First-principles data

Ni2GeSi (space group Pmc2_1, orthorhombic) / DFT-r2SCAN / mean atomic volume 12.6 Å^3/atom